Relaxed structures from a DFT study of an As vacancy near the interface of pseudomorphic Al0.25Ga0.75As on GaAs(001)

They can include metastable forms and reference structures, such as a clean host or a free molecule. Learned potentials proposed many of the starting structures, and made any amorphous part.

A periodic cell (Al24As191Ga168, charge +1), relaxed in HSE06:
383
Lattice="11.3359 11.3359 0 -11.3359 11.3359 0 0 0 34.0223" pbc="T T T"
As 1.414 1.43 0.699
As -1.418 4.267 0.697
As 4.25 4.264 0.695
As -4.257 7.097 0.699
As 1.414 7.095 0.695
As 7.087 7.096 0.695
As -7.093 9.939 0.705
As -1.42 9.931 0.698
As 4.255 9.932 0.695
As 9.924 9.941 0.705
As -4.262 12.767 0.704
As 1.416 12.764 0.697
As 7.09 12.768 0.705
As -1.416 15.601 0.7
As 4.257 15.603 0.706
As 1.409 18.455 0.718
Ga -0.002 2.85 2.112
Ga -2.839 5.68 2.115
Ga 2.833 5.68 2.109
Ga -5.676 8.515 2.114
Ga -0.004 8.51 2.111
Ga 5.678 8.521 2.109
Ga -2.84 11.348 2.113
Ga -8.511 11.354 2.127
Ga 2.841 11.353 2.11
Ga 8.513 11.359 2.126
Ga -5.682 14.185 2.123
Ga 0 14.181 2.116
Ga 5.681 14.188 2.126
Ga -2.826 17.025 2.114
Ga 2.829 17.022 2.113
Ga 0.005 19.889 2.148
As 1.415 4.268 3.533
As -7.098 7.106 3.533
As -1.424 7.099 3.535
As 4.257 7.097 3.526
As -4.262 9.937 3.533
As 1.412 9.937 3.525
As 7.091 9.937 3.535
As -1.418 12.76 3.532
As 4.256 12.766 3.534
As -4.243 15.596 3.53
As 1.418 15.598 3.532
As -1.409 18.441 3.539
As -1.408 1.447 3.554
As -4.238 4.269 3.556
As -9.933 9.994 3.594
As -7.103 12.775 3.554
Ga -0.03 5.654 4.939
Ga 5.699 5.703 4.93
Ga -2.85 8.513 4.946
Ga 2.853 8.537 4.923
Ga 8.522 8.535 4.946
Ga 5.679 11.357 4.947
Ga -2.828 14.178 4.95
Ga 2.833 14.179 4.947
Ga 0.006 17.016 4.947
Ga 5.649 17.017 4.943
Ga 0.009 0.115 5.048
Ga 2.784 2.832 4.971
Ga -2.812 2.853 4.984
Ga -8.512 8.527 4.951
Ga -5.682 11.348 4.95
Ga -0.003 11.345 4.951
As 1.375 7.124 6.335
As -7.057 15.564 6.348
As -1.399 4.278 6.427
As -4.291 7.115 6.354
As -1.422 9.921 6.361
As 4.258 9.936 6.365
As -7.11 9.953 6.376
As 9.932 9.951 6.383
As -4.249 12.756 6.365
As 1.417 12.757 6.364
As 7.087 12.773 6.375
As -1.407 15.592 6.362
As 4.246 15.594 6.367
As -4.228 18.44 6.366
As 1.417 18.433 6.368
As 1.358 1.611 6.549
Ga 3.062 5.919 7.543
Ga -2.875 5.704 7.755
Ga -5.696 8.521 7.785
Ga -0.03 8.514 7.808
Ga 5.709 8.544 7.766
Ga -2.831 11.337 7.784
Ga 2.831 11.343 7.782
Ga -8.554 11.369 7.769
Ga 8.529 11.384 7.784
Ga -5.623 14.187 7.799
Ga 0.005 14.173 7.783
Ga 5.663 14.183 7.79
Ga -2.807 17.019 7.774
Ga 2.829 17.009 7.781
Ga 0.004 19.848 7.784
Ga 0.062 3.206 8.148
As -1.396 1.479 9.218
As -4.248 4.252 9.201
As -1.396 7.024 9.183
As 4.287 7.114 9.229
As -9.917 9.925 9.206
As -4.227 9.891 9.194
As 1.419 9.915 9.195
As 7.109 9.948 9.207
As -7.049 12.725 9.172
As -1.407 12.747 9.196
As 4.245 12.754 9.199
As -4.207 15.588 9.2
As 1.419 15.588 9.2
As -1.408 18.429 9.205
As 4.246 18.421 9.202
Ga 0.062 5.297 10.254
Ga -2.807 8.455 10.617
Ga 2.782 8.47 10.632
Ga 8.504 8.502 10.617
Ga -5.627 11.295 10.636
Ga 0.004 11.327 10.617
Ga 5.639 11.318 10.616
Ga 11.306 11.325 10.593
Ga 8.461 14.135 10.647
Ga -2.807 14.157 10.627
Ga 2.829 14.166 10.62
Ga -5.623 16.988 10.602
Ga 0.005 17.002 10.618
Ga 5.663 16.992 10.611
Ga 2.831 19.832 10.619
Ga -8.272 13.918 10.86
As 1.357 6.893 11.852
As -1.399 4.225 11.974
As -4.25 7.067 12.026
As -7.077 9.903 12.036
As -1.404 9.888 12.018
As 4.226 9.886 12.025
As 9.913 9.918 12.04
As -4.228 12.735 12.036
As 1.417 12.743 12.033
As 7.045 12.724 12.047
As -1.407 15.583 12.039
As 4.246 15.581 12.034
As -4.25 18.419 12.036
As 1.417 18.418 12.037
As 1.375 1.38 12.066
As -7.057 15.611 12.053
Ga -2.812 5.65 13.417
Ga 2.784 5.672 13.43
Ga 0.009 8.389 13.354
Ga 2.824 11.312 13.449
Ga -0.031 2.85 13.463
Ga -5.657 8.483 13.455
Ga 5.654 8.491 13.451
Ga -8.483 11.302 13.477
Ga -2.814 11.304 13.454
Ga 8.485 11.326 13.455
Ga -5.637 14.137 13.472
Ga 0.006 14.159 13.455
Ga 5.649 14.158 13.459
Ga -2.828 16.997 13.451
Ga 2.833 16.996 13.454
Ga -0.003 19.83 13.451
As -1.409 7.056 14.848
As 4.231 7.064 14.847
As 1.404 9.846 14.808
As 7.098 15.571 14.845
As 1.415 4.236 14.868
As -4.244 9.903 14.867
As 7.075 9.903 14.868
As -7.081 12.742 14.876
As -1.41 12.734 14.863
As 4.237 12.733 14.868
As 9.911 12.739 14.867
As -4.243 15.58 14.871
As 1.418 15.578 14.87
As -1.419 18.415 14.869
As 4.255 18.409 14.867
As 1.412 21.239 14.877
Ga -0.002 5.654 16.289
Ga 5.653 5.654 16.278
Ga -2.823 8.481 16.276
Ga 2.825 8.485 16.275
Ga -5.658 11.318 16.292
Ga 0.005 11.286 16.253
Ga 5.66 11.324 16.287
Ga -2.827 14.15 16.288
Ga -8.504 14.16 16.294
Ga 2.829 14.154 16.288
Ga 8.497 14.16 16.287
Ga 0 16.994 16.285
Ga 5.681 16.987 16.274
Ga -2.841 19.827 16.289
Ga 2.841 19.823 16.292
Ga -0.004 22.666 16.29
As -1.419 4.238 17.703
As -4.245 7.07 17.694
As 1.415 7.072 17.701
As -7.082 9.909 17.704
As -1.413 9.9 17.695
As 4.243 9.903 17.694
As -9.921 12.742 17.705
As -4.249 12.741 17.704
As 1.41 12.719 17.682
As 7.08 12.741 17.7
As -7.087 15.577 17.704
As -1.417 15.576 17.699
As 4.256 15.574 17.693
As -4.262 18.407 17.695
As 1.416 18.41 17.702
As -1.421 21.246 17.701
Ga -0.002 2.826 19.125
Ga -2.833 5.658 19.123
Ga 2.831 5.66 19.124
Ga -5.662 8.489 19.118
Ga 0.001 8.489 19.122
Ga 5.662 8.491 19.118
Ga -8.501 11.327 19.123
Ga -2.829 11.321 19.117
Ga 2.83 11.322 19.117
Ga 8.499 11.328 19.121
Ga 0 14.147 19.108
Ga -5.667 14.16 19.123
Ga 5.666 14.16 19.121
Ga -2.839 16.993 19.116
Ga 2.839 16.991 19.115
Ga -0.001 19.83 19.12
As 1.414 4.245 20.542
As -1.417 7.075 20.541
As 4.249 7.076 20.541
As -4.25 9.911 20.537
As 1.414 9.911 20.54
As 7.079 9.911 20.536
As -7.084 12.744 20.541
As -1.416 12.741 20.537
As 4.248 12.741 20.535
As 9.917 12.744 20.541
As -4.254 15.58 20.54
As 1.415 15.573 20.527
As 7.082 15.58 20.539
As -1.42 18.411 20.534
As 4.253 18.41 20.535
As 1.414 21.249 20.539
Al 0 16.993 21.946
Al -0.001 5.663 21.96
Ga -2.833 8.496 21.96
Ga 2.833 8.497 21.961
Al -5.666 11.329 21.955
Al 0 11.329 21.957
Al 5.665 11.33 21.954
Ga -8.502 14.165 21.961
Ga -2.833 14.162 21.957
Ga 2.833 14.162 21.955
Ga 8.501 14.165 21.96
Al -5.669 16.998 21.957
Al 5.668 16.998 21.956
Ga -2.836 19.831 21.955
Ga 2.835 19.831 21.956
Al -0.001 22.666 21.957
As -1.417 4.25 23.374
As -4.255 7.079 23.373
As 1.413 7.08 23.375
As 7.081 7.079 23.372
As -7.083 9.917 23.37
As -1.416 9.918 23.374
As 4.251 9.918 23.373
As -9.923 12.747 23.373
As -4.253 12.746 23.372
As 1.413 12.747 23.372
As 7.079 12.746 23.371
As -7.084 15.586 23.374
As -1.414 15.585 23.369
As 4.25 15.584 23.37
As 1.412 18.411 23.366
As -1.417 21.252 23.37
Ga 0 2.832 24.794
Ga -2.835 5.667 24.795
Ga 2.834 5.667 24.795
Ga -5.668 8.5 24.793
Ga 0 8.502 24.797
Ga 5.668 8.501 24.793
Ga -8.501 11.333 24.792
Ga -2.833 11.335 24.795
Ga 2.833 11.335 24.795
Ga 8.501 11.334 24.792
Ga -5.667 14.168 24.794
Ga 0 14.169 24.793
Ga 5.666 14.168 24.793
Ga -2.833 17.002 24.791
Ga 2.833 17.001 24.791
Ga 0 19.834 24.789
As 1.413 4.254 26.214
As -1.417 7.084 26.215
As 4.252 7.085 26.215
As -4.255 9.922 26.214
As 1.413 9.924 26.217
As 7.081 9.922 26.213
As -7.084 12.751 26.213
As -1.415 12.753 26.215
As 4.25 12.753 26.215
As 9.919 12.751 26.212
As -4.252 15.59 26.213
As 1.413 15.59 26.213
As 7.08 15.59 26.214
As -1.416 18.419 26.212
As 4.25 18.419 26.212
As 1.413 21.255 26.21
Al 0 0.002 27.627
Ga -2.835 2.836 27.628
Ga 2.834 2.836 27.628
Al -5.67 5.671 27.63
Al 0 5.671 27.63
Al 5.669 5.671 27.63
Ga -8.503 8.504 27.628
Ga -2.835 8.506 27.631
Ga 2.835 8.506 27.631
Ga 8.503 8.504 27.628
Al -5.668 11.339 27.63
Al 0 11.342 27.634
Al 5.668 11.339 27.63
Ga -2.833 14.174 27.632
Ga 2.833 14.174 27.632
Al 0 17.007 27.63
As 1.413 1.419 29.044
As -1.417 4.258 29.045
As 4.252 4.258 29.045
As -4.256 7.089 29.048
As 1.414 7.089 29.046
As 7.083 7.089 29.047
As -7.085 9.925 29.046
As -1.418 9.927 29.049
As 4.253 9.927 29.049
As 9.92 9.926 29.045
As -4.254 12.756 29.047
As 7.081 12.756 29.047
As 4.25 15.595 29.049
As 1.414 18.424 29.047
As 1.413 12.76 29.053
As -1.415 15.595 29.05
Ga 0 2.841 30.462
Ga -2.835 5.675 30.465
Ga 2.834 5.675 30.464
Ga -5.67 8.51 30.468
Ga -0.001 8.509 30.465
Ga 5.67 8.511 30.467
Ga -8.503 11.343 30.464
Ga -2.836 11.344 30.469
Ga 2.836 11.345 30.469
Ga 8.503 11.343 30.464
Ga -5.669 14.177 30.465
Ga 0 14.182 30.476
Ga 5.668 14.178 30.466
Ga -2.833 17.013 30.468
Ga 2.833 17.013 30.47
Ga 0 19.846 30.465
As -1.415 1.425 31.886
As -4.255 4.263 31.888
As 1.413 4.262 31.884
As -7.086 7.094 31.892
As -1.417 7.092 31.886
As 4.253 7.091 31.886
As -9.923 9.932 31.887
As -4.258 9.932 31.891
As 1.413 9.93 31.888
As 7.085 9.932 31.89
As -7.085 12.76 31.886
As -1.418 12.761 31.893
As 4.255 12.761 31.892
As -4.255 15.598 31.887
As 1.414 15.606 31.9
As -1.414 18.43 31.89
Al 0.001 0.014 33.302
Ga -2.833 2.846 33.299
Ga 2.831 2.844 33.297
Al -5.669 5.679 33.304
Al -0.001 5.678 33.299
Al 5.669 5.679 33.301
Ga -8.506 8.517 33.305
Ga -2.837 8.511 33.3
Ga 2.835 8.513 33.298
Ga 8.508 8.518 33.304
Al -5.674 11.348 33.306
Al -0.001 11.345 33.304
Al 5.675 11.35 33.306
Ga -2.839 14.182 33.305
Ga 2.839 14.184 33.306
Al 0.001 17.028 33.316

A periodic cell (Al24As191Ga168, net moment 1 μB), relaxed in HSE06:
383
Lattice="11.3359 11.3359 0 -11.3359 11.3359 0 0 0 34.0223" pbc="T T T"
As 1.413 1.433 0.706
As -1.415 4.266 0.703
As 4.25 4.265 0.702
As -4.255 7.095 0.703
As 1.416 7.092 0.702
As 7.086 7.095 0.701
As -7.094 9.941 0.708
As -1.418 9.931 0.7
As 4.256 9.929 0.7
As 9.923 9.942 0.709
As -4.263 12.768 0.706
As 1.419 12.758 0.701
As 7.09 12.766 0.709
As -1.414 15.601 0.701
As 4.256 15.602 0.708
As 1.407 18.457 0.721
Ga 0.006 2.859 2.131
Ga -2.834 5.681 2.124
Ga 2.831 5.676 2.128
Ga -5.675 8.516 2.117
Ga -0.001 8.513 2.121
Ga 5.673 8.514 2.123
Ga -2.84 11.348 2.116
Ga 2.837 11.341 2.123
Ga -8.509 11.359 2.137
Ga 8.513 11.358 2.136
Ga -5.679 14.187 2.134
Ga 0.002 14.179 2.116
Ga 5.678 14.186 2.132
Ga -2.829 17.019 2.122
Ga 2.827 17.022 2.117
Ga 0.005 19.893 2.159
As -7.1 7.108 3.534
As -1.419 7.098 3.539
As 4.257 7.093 3.538
As -4.262 9.937 3.533
As 1.423 9.918 3.541
As 7.09 9.934 3.539
As -1.413 12.758 3.53
As 4.256 12.761 3.537
As -4.248 15.601 3.54
As 1.418 15.596 3.534
As -1.41 18.44 3.54
As -1.408 1.448 3.559
As -4.241 4.268 3.557
As 1.417 4.269 3.556
As -9.936 10.002 3.602
As -7.106 12.781 3.56
Ga -2.846 8.516 4.945
Ga 0.001 11.337 4.946
Ga -2.828 14.177 4.945
Ga 5.648 17.019 4.944
Ga -2.813 2.855 4.988
Ga 2.818 2.856 5.007
Ga -0.003 5.694 4.97
Ga 5.674 5.686 4.962
Ga -8.512 8.533 4.955
Ga 2.839 8.492 4.967
Ga 8.518 8.53 4.955
Ga 5.672 11.347 4.957
Ga -5.679 11.355 4.95
Ga 2.832 14.174 4.951
Ga 0.005 17.015 4.95
Ga 0.013 0.131 5.067
As -1.404 4.292 6.413
As 4.248 4.282 6.389
As -4.294 7.119 6.351
As 1.441 7.059 6.397
As 7.104 7.102 6.367
As -1.415 9.917 6.36
As 4.258 9.922 6.369
As -7.113 9.962 6.377
As 9.93 9.953 6.383
As 1.419 12.75 6.365
As -4.242 12.755 6.364
As 7.085 12.768 6.375
As -1.408 15.591 6.363
As 4.246 15.592 6.367
As 1.417 18.435 6.368
As 1.352 1.638 6.565
Ga -2.875 5.708 7.751
Ga -5.698 8.527 7.782
Ga -0.002 8.483 7.765
Ga 5.682 8.509 7.78
Ga -2.825 11.333 7.777
Ga 2.829 11.325 7.785
Ga -8.56 11.385 7.77
Ga 8.516 11.371 7.793
Ga -5.638 14.208 7.756
Ga 0.005 14.169 7.779
Ga 5.664 14.179 7.792
Ga -2.817 17.015 7.776
Ga 2.829 17.009 7.78
Ga 0.001 19.851 7.785
Ga 2.758 5.567 7.904
Ga 0.02 3.239 8.173
As -1.411 1.467 9.216
As -4.245 4.249 9.199
As -1.392 7.031 9.168
As 4.258 7.075 9.179
As -9.918 9.928 9.204
As -4.224 9.891 9.19
As 1.421 9.891 9.191
As 7.096 9.934 9.201
As -7.035 12.731 9.158
As -1.405 12.744 9.195
As 4.244 12.747 9.197
As -4.222 15.588 9.197
As 1.419 15.585 9.198
As -1.41 18.428 9.203
As 4.246 18.422 9.2
Ga 0.042 5.253 10.189
Ga 2.814 8.434 10.609
Ga -2.801 8.451 10.606
Ga 8.504 8.509 10.614
Ga -5.626 11.302 10.624
Ga 0.012 11.313 10.601
Ga 5.638 11.308 10.613
Ga 11.307 11.333 10.591
Ga -2.813 14.163 10.611
Ga 2.83 14.161 10.615
Ga -5.637 17.028 10.579
Ga 0.004 17.003 10.613
Ga 5.665 16.99 10.606
Ga 2.831 19.835 10.613
Ga 8.461 14.13 10.652
Ga -8.259 13.96 10.819
As 1.35 6.872 11.82
As 1.386 1.408 12.038
As -1.406 4.229 11.975
As -4.248 7.067 12.022
As -7.076 9.909 12.029
As -1.401 9.884 12.012
As 4.221 9.879 12.02
As 9.918 9.921 12.039
As -4.224 12.736 12.03
As 1.416 12.736 12.027
As 7.038 12.72 12.047
As -7.039 15.623 12.047
As -1.407 15.582 12.033
As 4.246 15.58 12.031
As -4.242 18.421 12.034
As 1.418 18.419 12.034
Ga 0.018 8.37 13.329
Ga -0.032 2.853 13.45
Ga -2.817 5.644 13.415
Ga 2.779 5.672 13.408
Ga -5.657 8.485 13.445
Ga 5.656 8.492 13.442
Ga -2.81 11.302 13.443
Ga 2.825 11.305 13.441
Ga 0.007 14.156 13.445
Ga -2.825 17 13.444
Ga 2.833 16.996 13.447
Ga -0.002 19.833 13.447
Ga -8.485 11.319 13.456
Ga 8.485 11.326 13.451
Ga -5.634 14.143 13.46
Ga 5.646 14.154 13.456
As -1.409 7.055 14.84
As 4.23 7.061 14.837
As 1.401 9.837 14.797
As 7.091 15.57 14.846
As 1.416 4.237 14.861
As -4.243 9.903 14.861
As 7.075 9.902 14.867
As -7.078 12.746 14.867
As -1.409 12.732 14.858
As 4.233 12.73 14.866
As 9.914 12.74 14.861
As -4.238 15.581 14.867
As 1.418 15.576 14.865
As -1.415 18.416 14.868
As 4.255 18.41 14.862
As 1.417 21.249 14.866
Ga 0.007 11.28 16.242
Ga -0.002 5.653 16.278
Ga 5.653 5.655 16.268
Ga -8.494 8.493 16.281
Ga -2.821 8.479 16.267
Ga 2.826 8.483 16.264
Ga -5.658 11.32 16.281
Ga 5.66 11.323 16.282
Ga 11.333 11.331 16.283
Ga -2.824 14.15 16.281
Ga -8.504 14.162 16.284
Ga 2.828 14.152 16.284
Ga 8.498 14.16 16.28
Ga 0.003 16.994 16.28
Ga 5.677 16.987 16.271
Ga -2.84 19.827 16.283
As -1.418 4.239 17.698
As -4.245 7.07 17.69
As 1.415 7.071 17.695
As -7.08 9.911 17.699
As -1.413 9.899 17.69
As 4.242 9.901 17.69
As -9.92 12.743 17.7
As -4.248 12.742 17.699
As 1.408 12.716 17.677
As 7.08 12.741 17.697
As -7.086 15.577 17.699
As -1.415 15.576 17.696
As 4.253 15.574 17.692
As -4.262 18.405 17.691
As 1.418 18.413 17.697
As -1.419 21.246 17.698
Ga -0.001 2.826 19.119
Ga -2.833 5.658 19.117
Ga 2.831 5.66 19.118
Ga -5.661 8.489 19.112
Ga 0.002 8.488 19.116
Ga 5.662 8.49 19.112
Ga -8.5 11.328 19.118
Ga -2.828 11.321 19.111
Ga 2.831 11.321 19.111
Ga 8.5 11.328 19.116
Ga 0.001 14.145 19.104
Ga -5.667 14.16 19.117
Ga 5.667 14.16 19.116
Ga -2.839 16.992 19.111
Ga 2.838 16.993 19.111
Ga 0 19.83 19.115
As 1.414 4.245 20.54
As -1.416 7.075 20.538
As 4.25 7.075 20.538
As -4.25 9.911 20.535
As 1.414 9.911 20.537
As 7.079 9.911 20.533
As -7.083 12.745 20.538
As -1.416 12.74 20.535
As 4.249 12.741 20.532
As 9.918 12.744 20.538
As -4.253 15.58 20.537
As 1.415 15.573 20.524
As 7.082 15.58 20.537
As -1.419 18.41 20.531
As 4.255 18.411 20.533
As 1.415 21.249 20.537
Al 0 16.993 21.944
Al 0 5.663 21.957
Ga -2.832 8.496 21.957
Ga 2.833 8.496 21.957
Al -5.665 11.329 21.952
Al 0.001 11.329 21.954
Al 5.666 11.329 21.951
Ga -8.501 14.165 21.957
Ga -2.833 14.162 21.954
Ga 2.833 14.162 21.951
Ga 8.501 14.165 21.956
Al -5.668 16.998 21.954
Al 5.669 16.998 21.954
Ga -2.836 19.831 21.952
Ga 2.836 19.831 21.953
Al 0 22.666 21.954
As -1.416 4.25 23.373
As -4.254 7.079 23.372
As 1.413 7.08 23.374
As -7.083 9.917 23.369
As -1.415 9.918 23.373
As 4.252 9.918 23.372
As -9.922 12.747 23.372
As -4.253 12.746 23.371
As 1.414 12.747 23.37
As 7.08 12.746 23.37
As -7.083 15.586 23.373
As -1.414 15.585 23.368
As 4.251 15.584 23.369
As -4.254 18.415 23.371
As 1.413 18.411 23.364
As -1.417 21.252 23.369
Ga 0 2.832 24.793
Ga -2.834 5.667 24.794
Ga 2.834 5.667 24.795
Ga -5.668 8.5 24.793
Ga 0 8.502 24.796
Ga 5.668 8.501 24.793
Ga -8.501 11.333 24.792
Ga -2.833 11.335 24.795
Ga 2.834 11.335 24.794
Ga 8.501 11.334 24.791
Ga -5.667 14.168 24.793
Ga 0 14.168 24.793
Ga 5.667 14.168 24.792
Ga -2.833 17.002 24.791
Ga 2.833 17.001 24.791
Ga 0 19.834 24.788
As -1.417 1.415 26.212
As -4.256 4.253 26.214
As 1.414 4.254 26.214
As -1.417 7.084 26.215
As 4.253 7.084 26.215
As -4.254 9.921 26.214
As 1.414 9.924 26.217
As 7.082 9.921 26.213
As -7.084 12.751 26.213
As -1.415 12.752 26.215
As 4.251 12.752 26.215
As -4.252 15.59 26.214
As 1.414 15.59 26.214
As -1.415 18.419 26.212
As 4.251 18.418 26.212
As 1.414 21.255 26.21
Al 0 0.002 27.628
Ga -2.834 2.836 27.63
Ga 2.834 2.836 27.63
Al -5.669 5.671 27.632
Al 0 5.671 27.631
Al 5.669 5.671 27.631
Ga -8.502 8.504 27.63
Ga -2.835 8.505 27.634
Ga 2.835 8.506 27.633
Ga 8.503 8.504 27.63
Al -5.668 11.338 27.632
Al 0.001 11.341 27.636
Al 5.668 11.339 27.631
Ga -2.833 14.173 27.634
Ga 2.833 14.174 27.634
Al 0 17.007 27.632
As 1.413 1.419 29.045
As -1.417 4.258 29.047
As 4.252 4.258 29.047
As -4.256 7.088 29.049
As 1.414 7.088 29.048
As 7.083 7.089 29.049
As -7.085 9.925 29.047
As 9.92 9.926 29.046
As -4.254 12.756 29.049
As 7.082 12.756 29.048
As 1.414 18.424 29.049
As -1.417 9.927 29.05
As 4.253 9.927 29.05
As 1.414 12.759 29.055
As -1.415 15.595 29.051
As 4.251 15.595 29.051
Ga 0 2.841 30.468
Ga -2.834 5.674 30.469
Ga 2.835 5.674 30.469
Ga -5.67 8.51 30.472
Ga 0 8.508 30.47
Ga 5.67 8.51 30.472
Ga -8.503 11.343 30.468
Ga -2.836 11.343 30.473
Ga 2.836 11.343 30.473
Ga 8.503 11.343 30.469
Ga -5.669 14.177 30.469
Ga 0 14.182 30.479
Ga 5.669 14.177 30.47
Ga -2.833 17.013 30.472
Ga 2.834 17.012 30.473
Ga 0 19.847 30.47
As -1.415 1.425 31.889
As -4.254 4.262 31.891
As 1.414 4.262 31.889
As -7.086 7.094 31.895
As -1.416 7.091 31.89
As 4.253 7.09 31.89
As -9.924 9.933 31.89
As -4.258 9.931 31.894
As 1.415 9.928 31.891
As 7.085 9.931 31.893
As -7.086 12.76 31.889
As -1.418 12.761 31.894
As 4.256 12.76 31.894
As -4.255 15.599 31.89
As 1.415 15.606 31.902
As -1.415 18.431 31.892
Al 0.002 0.016 33.31
Ga -2.831 2.846 33.308
Ga 2.833 2.845 33.307
Al -5.668 5.679 33.308
Al 0 5.678 33.307
Al 5.668 5.678 33.309
Ga -8.505 8.518 33.311
Ga -2.836 8.511 33.306
Ga 2.835 8.51 33.308
Ga 8.507 8.516 33.312
Al -5.674 11.349 33.311
Al 0 11.345 33.308
Al 5.674 11.348 33.313
Ga -2.839 14.182 33.31
Ga 2.839 14.181 33.312
Al 0.001 17.029 33.319
